Calculated properties

Crystal, Case, Theory, Remark, Shortest distance from the molecule's O to the surface's H [Å], Net Bader charge of the adsorbed molecule [e]
a-Si3N4 with 4.3 NH2/nm² and 4.3 NH/nm², "bis(1-dimethylamino-2-propoxo)nickel adsorbed, 2.33 nm² cell", r2SCAN+rVV10, "a lower, reacted state exists; one patch of a glass that a learned potential made; the slab has a lower form", 2.08, 0.02